hexagonal BN, Mg_B–Si_B complex, at the measured lattice, charge +1, spin 1/2, about C1 symmetry, nucleus: B with 3 N at 1.43 to 1.44 Å, 1.43 Å from the atom with the most spin
functional: DD-PBE0 on HSE06 geometries
isotropic ¹¹B hyperfine coupling a: -20.0 MHz
axial ¹¹B hyperfine coupling b (A∥ = a + 2b): 4.68 MHz
quadrupole coupling eQVzz/h of ¹¹B: 3.75 MHz
net spin on the atom (in its Voronoi cell): 0.001 electrons